Simulation summary

* Fe-Pt-Ni compound Fe2Pt2Ni5, thin film exposing the (100) face, ~12 Å thick, indexed on the ordered crystal's axes: r2SCAN meta-GGA mean density of states in a window of roughly ±0.2 eV centred on E_F 0.850 states/eV per atom, near-E_F spin polarization -67.01 %, max. atomic spin moment m_s 3.068 μB